Simulation summary

Compound	Space group	System	Functional	Remark	Result
Mg1 Si1 Te3	Pcca	-	HSE06	-	calculated energy band gap 2.25 eV
PbYbF4	I41/amd	-	HSE06	-	calculated energy band gap 1.66 eV
Cl5 Rb1 Sn2	I4/mcm	-	r2SCAN	-	magnetization M 0.00 μB/atom
Co4O5	C2/m	-	r²SCAN+U	-	formation energy -1.07 eV/atom
LiCoPdF6	P-31c	-	PBE	-	cell volume per atom 11.5 A^3/atom
O4 Ti1 V1	P2_12_12_1	-	HSE06	-	formation energy -2.74 eV/atom
KB3O5 (potassium triborate)	Pmc2_1	-	HSE06	-	calculated energy band gap 5.86 eV
Fe1 Mo2 O4	I4_1/amd	-	a study of an altermagnet's splitting in HSE06 (with r²SCAN+U's k-mesh correction)	from a coarse k-mesh	mean AM spin splitting at the HSE06 level 0.050 eV
Li2PdF5	P-1	-	r2SCAN	-	formation energy -2.32 eV/atom
Cs1 Fe2 P2	I4/mmm	no spin	r2SCAN	-	theoretical density 4.99 g cm⁻³; cohesive energy Ec 3.75 eV/atom; Fermi-level density of states 0.653 per eV per atom
F5 O2 Sn2 Ta1	P-1	-	r²SCAN+rVV10	-	cell volume per atom 15.4 A^3/atom
CsMo3Te6	P-1	no spin	r²SCAN+rVV10	-	formation energy -0.46 eV/atom
Ag1 Cs1 H2	I4/mcm	-	r2SCAN	-	magnetization M 0.00 μB/atom
Fe1 O3 V1	R-3	-	HISS	-	calculated HISS band gap 2.91 eV; calculated HISS minimum direct gap minus fundamental gap 0.18 eV
Cl2 Co4 Cs3 Se4	I4/mmm	-	r²SCAN+rVV10	-	cell volume per atom 25.0 A^3/atom
Lu2FeIr3	P63/mmc	-	r2SCAN	-	cell volume per atom 16.9 A^3/atom